Simulation summary

Formula & Space group & Case & Theory & Remark & Result \\
\hline
dimerized Si(100) (2×1) fully covered by OH/H pairs, one per dimer, with the OH groups in line along one side of the row & - & surface Si atom (bonded to 3 Si, and to O of the adsorbate; 1.5 Å below the adsorbate-free surface's top heavy atom) beside reacted acetone (turned into C3H7O (with H from the slab, on Si)), coverage 0.85 × 10¹⁴ cm⁻² & r2SCAN+rVV10 & other products may be lower & Si-Si bond length (min) 2.37 angstrom; largest bonded Si–Si distance 2.41 angstrom; Si–O(ads) bond length 1.65 angstrom \\
gas-phase ligand exchange SiCl4 + SiH2Cl2 → SiHCl3 + SiHCl3 & - & - & r2SCAN-D4//ωB97X-D3(BJ) & not checked against measurements & reaction enthalpy ΔH$_{r}$ (298 K) -7.3 kJ/mol \\
AuAl & P21/m & jump of one host Au atom into a neighboring Au vacancy, 3.1 Å jump with fractional vector -0.12, 0, -0.48, from the 2e Au site whose nearest neighbor is Al at 2.61 Å to the 2e Au site whose nearest neighbor is Al at 2.59 Å, cell with β = 92° & PBEsol & not checked against measurements & activation barrier for the jump 1.30 eV; reverse migration barrier 1.21 eV \\
amorphous MoO$_{3}$, OH coverage 4.1 nm⁻² (native MoOx model) & - & reaction Ru(tmm)(CO)3 → Ru(tmm)(CO)2* + CO (Ru(tmm)(CO)3 = tricarbonyl(trimethylenemethane)ruthenium) at a full inhibitor layer of 3-hexyne (bound by hexyne + H* → C6H11*; 2.7 per nm²), 1.46 nm² of surface per supercell & rev-vdW-DF2//r2SCAN+rVV10 & not checked against measurements; an unconfirmed saddle; one patch of a glass that a learned potential made & E$_{TS}$ relative to the separated reactants 1.55 eV; reaction barrier from the adsorbed state 2.03 eV; ΔE‡ shift of the TS level by the inhibitor (inhibited − uninhibited, best site on each) 0.34 eV \\
face-centered cubic Rh & - & Cu$_{\mathrm{Rh}}$ & r2SCAN & the same calculation in PBEsol missed its lab check & trace of the relaxation volume tensor -1.5 Å^3; slope of the defect formation energy versus biaxial strain in the (111) plane (tensile positive) 39 meV/%; formation energy change per unit tensile strain under [100] uniaxial stress 10 meV/% \\
reaction SiH2I2* → SiH2I* + I* on Si-terminated PtSi(011) (axes b < a < c) precovered with 6.3 Cl per nm² & - & slab area 1.58 × 10⁻¹⁴ cm² per cell & harmonic transition-state theory on r2SCAN+rVV10//rev-vdW-DF2 & the same calculation in rev-vdW-DF2 missed its lab check on clean surfaces' barriers; the surface itself rearranges; the barrier may be too high, as the path starts above the reactants' lowest state; the layer rearranges into a higher form than its reference, and a lower one may exist & log10 k$_{f}$(200 °C) in s⁻¹ -3.8; log10 k$_{f}$(300 °C) in s⁻¹ -1.1; log10 k$_{f}$(400 °C) in s⁻¹ 0.8; base-10 logarithm of the per-site reverse rate constant in s⁻¹ at 300 °C and unit coverages 2.9 \\
intermediate of the aqueous Si(OH)$_{3}$-OSi(OH)$_{3}$ + OH⁻ reaction (Si–O cleavage, SiO$_{2}$ cluster model) & - & no further explicit waters, etchant at 1 mol/L, associative path; at this point: adduct & B3LYP-D4/C-PCM & - & Si–O(leaving group) distance 1.780 angstrom \\
the gas-phase ion-pair formation e⁻ + AlMe2(NSi2H6) → AlMe2⁺ + NSi2H6⁻ + e⁻ & - & - & CCSD(T)//ωB97X-D3(BJ) & not checked against measurements & thermochemical threshold E$_{th}$(0 K) 8.19 eV \\
gas-phase reaction Al(CH3CH(CH3)O)(CH3)2 + SiCl(OSiH3)3 → Al(CH3)2Cl + Si(OSiH3)3(OCH(CH3)2) & - & second reactant: a molecular model of a chloride; surface modeled: silica & ωB97X-D3(BJ) & - & ΔS$_{rxn}$ at 298 K and 1 bar -29.7 J/(mol K); ZPE correction to ΔH$_{rxn}$ 2.0 kJ/mol \\
gas-phase dissociative ionization e⁻ + nPr → CH3CH2CH⁺ (rearranged) + H + 2 e⁻ & - & parent molecule: propyl radical & CCSD(T)//ωB97X-D3(BJ) & not checked against measurements & thermochemical threshold E$_{th}$(0 K) 11.06 eV \\
bare TiN(100) & - & surface Ti atom (bonded to 5 N, and to Si of the adsorbate; 0.1 Å below the adsorbate-free surface's top heavy atom) beside reacted SiHCl3 (split into Cl2HSi (on Ti) and Cl (on Ti)), coverage 0.86 per nm² & RPBE ΔSCF on r2SCAN+rVV10 geometries & its lab check passed, but had no case like this; its calibration, in a metal, may not carry over; other products may be lower & Ti 2p3/2 BE (vs. E$_{F}$, one-point calibration to experiment) 454.74 eV \\
Pca2₁ ZrO$_{2}$ with 6.25% Si on the cation sites & - & (001) thin film under -3% epitaxial strain, equal biaxial, one Zr$_{30}$Si$_{2}$O$_{64}$ SQS supercell, single-domain, Cartesian 1 along the longest lattice vector of the polar cell, 3 along +P with fluorite as the zero of polarization & r2SCAN & not checked against measurements & piezoelectric modulus e$_{31}$ -0.71 C/m2; piezoelectric modulus e$_{32}$ -1.90 C/m2; piezoelectric modulus e$_{15}$ 0.10 C/m2; piezoelectric modulus e$_{24}$ 0.94 C/m2 \\
dissociative electron ionisation of an isolated AsOBr$_{2}$ molecule into AsOBr⁺, atomic bromine and 2 outgoing electrons & - & - & r2SCAN-D4//ωB97X-D3(BJ) & not checked against measurements & thermochemical threshold E$_{th}$(0 K) 11.43 eV \\
Mg in place of Ga paired with Hf in place of Ga at the 180° domain wall on (10-10) in wurtzite GaN & - & the zigzag inversion boundary IDB*, charge 0, defect at (0.333, 0.667, 0) and (-0.667, -0.333, 0) of the non-polar parent's cell, one defect per 99 Å² of wall & r2SCAN+rVV10 & not checked against measurements & domain-wall binding energy of the defect (positive = bound) 0.160 eV; absolute value of the defect energy difference between the two domains 0.000 eV \\
the gas-phase ligand exchange MoO2F2 + Si2H6 → MoH(O)2F + SiH3SiH2F & - & - & PW6B95-D3(BJ)//ωB97X-D3(BJ) & not checked against measurements & reaction enthalpy ΔH$_{r}$ (298 K) 9.3 kJ/mol \\
dissociative electron ionisation of an isolated VOCl$_{3}$ molecule into VOCl$_{2}$⁺, atomic chlorine and 2 outgoing electrons & - & - & CCSD(T)//ωB97X-D3(BJ) & not checked against measurements; some of this molecule's thresholds have a large triples correction & thermochemical threshold E$_{th}$(0 K) 13.14 eV \\
hcp Ru(0001) / 4 atomic planes of bcc Ta(110) / fcc Rh(111) junction & - & stack listed bottom to top, 11:9:11 surface unit cells, maximum strain 0.3%, twist between close-packed rows of successive crystals 5° then 5° & LAK + Landauer transport & the same calculation in r2SCAN missed its lab check on sharp joins of pure metals; an idealized interface & ASR (area-specific resistance) 1.72 fΩ m²; electron reflection coefficient R (mean), bottom Ru side incidence 73.8 %; average probability that an electron coming from the upper Rh is reflected 79.9 %; Landauer–Büttiker conductance per unit area 0.4461 ×10¹⁵ S/m² \\
amorphous oxide with a metal composition of In:Ga:Zn = 2:2:1 & - & O atom (bonded to 2 Ga and 1 Zn; 3.72 Å from the defect) at interstitial H (charge +1; as a hydroxyl; nearest metals Zn at 2.5 Å, Zn at 2.6 Å, Ga at 2.7 Å, In at 2.7 Å and In at 2.9 Å) & HSE06 on r2SCAN geometries & such values missed their lab check; a learned potential made the glass & ¹⁷O C_Q 3.67 MHz \\
gas-phase dissociative ionization e⁻ + Si(OH)(OEt) → Si(OH) + OEt⁺ (rearranged) + 2 e⁻ & - & - & r2SCAN-D4//ωB97X-D3(BJ) & not checked against measurements & thermochemical threshold E$_{th}$(0 K) 10.98 eV \\
amorphous oxide with a metal composition of In:Ga:Zn = 10:1:1 & - & Zn atom (bonded to 4 O; to 5 O without the defect; 2.43 Å from the defect) at an O vacancy holding one H (charge +1; as H on metal; the missing O was bonded to 3 In and 1 Zn; nearest metals In at 2.1 Å, In at 2.2 Å, Zn at 2.4 Å, In at 2.8 Å and In at 3.4 Å) & HSE06 on r2SCAN geometries & such values missed their lab check; a learned potential made the glass & ⁶⁷Zn C_Q 30.1 MHz \\
free-standing wurtzite (P6_3mc) GaN(11$\bar{2}$0) slab with 10 cation layers & - & adsorbate density 1 NH$_{3}$/29 Å² on each face & r2SCAN+rVV10 & not checked against measurements & ECN of cation layer 1 from each surface, averaged over the two sides 3.4; ECN of cation layer 2 from each surface, averaged over the two sides 4.0; ECN of cation layer 3 from each surface, averaged over the two sides 4.0; ECN of cation layer 4 from each surface, averaged over the two sides 4.0; ECN of cation layer 5 from each surface, averaged over the two sides 4.0 \\
Pca2₁ HfO$_{2}$ with 6.25% C on the cation sites & - & no applied stress, one quasirandom Hf$_{30}$C$_{2}$O$_{64}$ supercell, single-domain homogeneous reversal by way of the T phase (P4_2/nmc) & HSE06 on r2SCAN+rVV10 geometries & not checked against measurements; the tetragonal structure is no minimum here, so the path may pass by others & transition-state energy for polarization switching, relative to the initial polar state 103.7 meV per formula unit \\
aqueous conversion of [TaO(OH)$_{3}$(H$_{2}$O)$_{2}$] and C$_{2}$H$_{5}$NO$_{2}$ into [Ta(C$_{2}$H$_{4}$NO$_{2}$)(OH)$_{4}$] with elimination of 2 H$_{2}$O & - & ligand, in any protonation state: acetohydroxamate & PBE0-D3(BJ)/SMD//B3LYP-D4 with no outer waters & not checked against measurements, and ωB97M-V/SMD's mean absolute error on binding constants is 8.1 log units & log K at 25 °C 9.7 \\
a-Ga-Zn-O (cation ratio Ga:Zn = 1:2) & - & O atom (neighbours Ga at 1.87 Å (which has 4 O), Zn at 1.91 Å (3 O), Zn at 1.96 Å (4 O); 2.8 Å from the defect) at an O vacancy (charge +1; the missing O was bonded to 4 Zn; nearest metals Zn at 1.8 Å, Zn at 2.0 Å, Zn at 2.1 Å, Ga at 2.9 Å and Zn at 3.0 Å) & r2SCAN & not checked against measurements; a learned potential made the glass; this form is never the stable one in HSE06 & ¹⁷O Fermi contact term -34.7 MHz; smallest-magnitude ¹⁷O A-tensor principal component -25.9 MHz; intermediate-magnitude principal value of the ¹⁷O hyperfine tensor -26.1 MHz; largest-magnitude principal value of the ¹⁷O hyperfine tensor -52.1 MHz \\